free-standing (211) slab of antipolar orthorhombic (Pbca) HfO2 with 5 cation layers, ε∥ = -3% (biaxial), both faces clean, (hkl) in the 10.0 × 5.2 × 5.0 Å setting by r²SCAN+rVV10 (remark: not checked against measurements) => avg. bond length of surface O (CN = 2) 1.98 Å, avg. Bader charge of surface O (CN = 2) -1.25 e, avg. bond length of surface O (CN = 3) 2.12 Å, avg. Bader charge of surface O (CN = 3) -1.33 e, avg. bond length of surface O (CN = 4) 2.15 Å, avg. Bader charge of surface O (CN = 4) -1.34 e
free-standing (011) slab of antipolar orthorhombic (Pbca) ZrO2 with 12 cation layers, orientation given in the axes of a 10.1 × 5.3 × 5.1 Å cell, both faces clean by r²SCAN+rVV10 (remark: not checked against measurements) => avg. bond length of surface O (CN = 2) 2.02 Å, avg. Bader charge of surface O (CN = 2) -1.27 e, avg. bond length of surface O (CN = 3) 2.15 Å, avg. Bader charge of surface O (CN = 3) -1.33 e
a free-standing (111) film of 2 cation layers cut from polar orthorhombic (Pca21) Hf0.5Zr0.5O2, polar axis c, Hf and Zr in alternate planes, with 1 × (OH⁻ added on the positive face and H⁺ added on the negative face) per 45 Å² cell by r²SCAN+rVV10 (remark: not checked against measurements) => average M–O_2c bond length on the positive polar face 2.00 Å, average Bader charge on O atoms bonded to 2 cations at the positively polarized surface -1.26 e, average M–O_3c bond length on the positive polar face 2.17 Å, average Bader charge on O atoms bonded to 3 cations at the positively polarized surface -1.32 e, average M–O_4c bond length on the positive polar face 2.19 Å, average Bader charge on O atoms bonded to 4 cations at the positively polarized surface -1.34 e
unsupported (001) nanosheet of 3 cation layers taken from the Pbcn polymorph of TiO2 (isostructural with α-PbO2), orientation given in the axes of a 4.5 × 5.5 × 4.9 Å cell, both faces clean by r²SCAN+rVV10 (remark: not checked against measurements) => avg. bond length of surface O (CN = 2) 1.85 Å, avg. Bader charge of surface O (CN = 2) -1.09 e, avg. bond length of surface O (CN = 3) 2.02 Å, avg. Bader charge of surface O (CN = 3) -1.22 e
unsupported (110) nanosheet of 5 cation layers taken from the Pbcn polymorph of SnO2 (isostructural with α-PbO2), orientation given in the axes of a 4.7 × 5.7 × 5.2 Å cell, both faces clean by r²SCAN+rVV10 (remark: not checked against measurements) => avg. bond length of surface O (CN = 2) 2.00 Å, avg. Bader charge of surface O (CN = 2) -1.19 e, avg. bond length of surface O (CN = 3) 2.06 Å, avg. Bader charge of surface O (CN = 3) -1.27 e